Computed values

Task: estimate the PBEsol result for neutral Si$_\text{W}$ (site 1 of 4) in ordered WGe$_{0.75}$Si$_{1.25}$ in Pm, #6 (24 atoms per supercell, pure elements as reference).
Answer: defect formation energy 4.15 eV

Q: What does PBEsol give for neutral Cu$_\text{i}$ in GeSiN$_2$O in Cm, #8 (30 atoms per supercell, pure elements as reference) (remark: doubtful: it includes the strain energy of another functional's geometry)?
A: The defect formation energy is 2.93 eV.

Q: What does PBE give for neutral Se$_\text{Bi}$ in Bi$_2$O$_2$Se in I4/mmm, #139 (25 atoms per supercell, pure elements as reference)?
A: The defect formation energy is 2.79 eV.

Task: estimate the rSCAN result for neutral V$_\text{Co}$ in FeSi-type CoSi (32-atom supercell, Co-rich conditions) (remark: doubtful: it includes the strain energy of another functional's geometry).
Answer: defect formation energy 1.21 eV

Task: estimate the LDA result for neutral V$_\text{Sb}$ in AlSb in F$\bar{4}$3m, #216 (32-atom supercell, Sb-rich conditions).
Answer: defect formation energy 3.87 eV

Task: estimate the PBE result for neutral F$_\text{i}$ in RbKRhF$_6$ in F$\bar{4}$3m, #216 (36 atoms per supercell, pure elements as reference) (remark: doubtful: it includes the strain energy of another functional's geometry).
Answer: defect formation energy 0.42 eV

Task: estimate the PBEsol+D3(BJ) result for neutral V$_\text{N}$ (site 6 of 6) in In$_5$GaN$_6$ in P3m1, #156 (36 atoms per supercell, pure elements as reference) (remark: doubtful: it includes the strain energy of another functional's geometry).
Answer: defect formation energy 1.76 eV

Task: estimate the MACE-MPA-0 (machine-learned potential) result for a neutral Al vacancy (site 2 of 3) in GaAl5P2As4 in Cm (36-atom cell, from the pure elements).
Answer: defect formation energy 3.35 eV

Q: What does PBE+D3(BJ) give for neutral Se$_\text{In}$ (site 5 of 5) in In$_5$Ga$_3$Se$_5$S$_3$ in P1, #1 (32 atoms per supercell, pure elements as reference)?
A: The defect formation energy is 2.12 eV.

Task: estimate the PW91 result for neutral Li$_\text{i}$ in SiO$_2$ in P1, #1 (24-atom supercell, Si-rich conditions) (remark: doubtful: it includes the strain energy of another functional's geometry).
Answer: defect formation energy 1.12 eV

Task: estimate the PBEsol result for neutral V$_\text{N}$ (site 2 of 2) in β-Si$_3$N$_4$ (42-atom supercell, Si-rich conditions).
Answer: defect formation energy 3.46 eV

Task: estimate the optB88-vdW result for neutral V$_\text{Ti}$ (site 2 of 2) in Ti$_4$HgPbC$_2$ in P$\bar{6}$m2, #187 (32 atoms per supercell, pure elements as reference) (remark: doubtful: it includes the strain energy of another functional's geometry).
Answer: defect formation energy 4.55 eV

Task: estimate the PET-MAD-S 1.6+D3(BJ) (machine-learned potential) result for neutral S$_\text{Se}$ (site 1 of 2) in ordered SnS$_{1.5}$Se$_{0.5}$ in P3m1, #156 (36 atoms per supercell, pure elements as reference).
Answer: defect formation energy -0.33 eV

Q: What does LAK give for neutral V$_\text{Ti}$ in h-TiAl$_2$ (36-atom supercell, Ti-rich conditions) (remark: doubtful: it includes the strain energy of another functional's geometry)?
A: The defect formation energy is 2.31 eV.

Task: estimate the LDA result for neutral Mg$_\text{Zn}$ in ordered Mg$_{0.5}$Zn$_{0.5}$O in R$\bar{3}$m, #166 (28 atoms per supercell, pure elements as reference) (remark: doubtful: it includes the strain energy of another functional's geometry).
Answer: defect formation energy -3.00 eV

Task: estimate the MACE-MPA-0 (machine-learned potential) result for neutral V$_\text{N}$ (next to 1 B) in AlBN$_2$ in P3m1, #156 (-1% biaxial (0001) strain, 36-atom supercell, elemental reference states).
Answer: defect formation energy 3.90 eV

Q: What does LDA give for a neutral Ta-on-Nb antisite in Ta3Nb2C5 in C2/m (30-atom cell, from the pure elements)?
A: The defect formation energy is -0.05 eV.

Q: What does r²SCAN give for neutral V$_\text{Mo}$ in cubic perovskite BaMoO$_3$ in Pm$\bar{3}$m, #221 (40 atoms per supercell, pure elements as reference) (remark: doubtful: the cell's symmetry or starting geometry may have kept it from a lower structure)?
A: The defect formation energy is 2.02 eV.

Task: estimate the SevenNet-l3i5+D3(BJ) (machine-learned potential) result for a neutral O vacancy (site 5 of 6) in MgZn2O3 in P3m1 (36-atom cell, from the pure elements).
Answer: defect formation energy 4.58 eV

Q: What does PBE give for neutral Ni$_\text{Mg}$ in C15b Laves phase CaMgNi$_4$ (24 atoms per supercell, pure elements as reference) (remark: doubtful: it includes the strain energy of another functional's geometry)?
A: The defect formation energy is 1.19 eV.

Q: What does r²SCAN give for neutral V$_\text{Ti}$ in BaTiO$_3$ in Amm2, #38 (+2.4% biaxial (001) strain, 30-atom supercell, elemental reference states) (remark: doubtful: it includes the strain energy of another functional's geometry)?
A: The defect formation energy is 15.61 eV.

Task: estimate the PBE+D3(BJ) result for a neutral Se-on-Sb antisite in rhombohedral Sb2Se3 in R-3m (35-atom cell, Se-rich) (remark: doubtful).
Answer: defect formation energy 1.01 eV

Task: estimate the MACE-MPA-0 (machine-learned potential) result for neutral V$_\text{Hf}$ in HfIr$_3$ in Pm$\bar{3}$m, #221 (32-atom supercell, Hf-rich conditions).
Answer: defect formation energy 5.71 eV

Q: What does PBE give for neutral Zr$_\text{Si}$ in ZrSiC$_2$ in R3m, #160 (28 atoms per supercell, pure elements as reference) (remark: doubtful: it includes the strain energy of another functional's geometry)?
A: The defect formation energy is -0.21 eV.

Task: estimate the SevenNet-l3i5 (machine-learned potential) result for a neutral Ge vacancy (site 1 of 4) in Si3CGe2 in P3m1 (36-atom cell, from the pure elements).
Answer: defect formation energy 0.30 eV

Q: What does LDA give for a neutral S-on-Mo antisite in TiMoS2Se2 in P-6m2 (24-atom cell, from the pure elements) (remark: doubtful: it includes the strain energy of another functional's geometry)?
A: The defect formation energy is 4.25 eV.

Task: estimate the RPBE result for neutral H$_\text{i}$ in HfSnS$_4$ in Imma, #74 (24 atoms per supercell, pure elements as reference) (remark: doubtful: it includes the strain energy of another functional's geometry).
Answer: defect formation energy 0.35 eV

Q: What does PBEsol give for neutral Li$_\text{i}$ in Fe$_2$O$_3$ in R$\bar{3}$c, #167 (40-atom supercell, O-rich conditions)?
A: The defect formation energy is -1.05 eV.

Q: What does SevenNet-l3i5 (machine-learned potential) give for neutral Si$_\text{Ge}$ (site 1 of 2) in ordered Si$_{0.5}$Ge$_{2.5}$N$_4$ in I$\bar{4}$, #82 (28 atoms per supercell, pure elements as reference)?
A: The defect formation energy is -2.25 eV.

Q: What does PBEsol give for neutral V$_\text{Sc}$ in ordered Sc$_{0.5}$Al$_{0.5}$N in P4/mmm, #123 (64 atoms per supercell, pure elements as reference)?
A: The defect formation energy is 9.09 eV.

Q: What does r²SCAN give for neutral Sc$_\text{i}$ in cubic Sc$_2$O$_3$ (40-atom supercell, Sc-rich conditions)?
A: The defect formation energy is 3.62 eV.

Q: What does PBEsol give for neutral V$_\text{F}$ (next to 1 Zn) in Rb$_2$CaZnF$_6$ in P4/mmm, #123 (30 atoms per supercell, pure elements as reference)?
A: The defect formation energy is 5.59 eV.